Calculated properties

GGA-PBE gives Cs2TiWCl6 (space group P-3m1) an E_form of -1.31 eV atom⁻¹.
PBE+D3(BJ) predicts that monoclinic Ge5 P6 Si1 (space group Cm) (-1.2% uniaxial strain along [100]) (remark: doubtful: the gap is so narrow that the bands may be inverted) has an electron effective mass of 0.26 m0.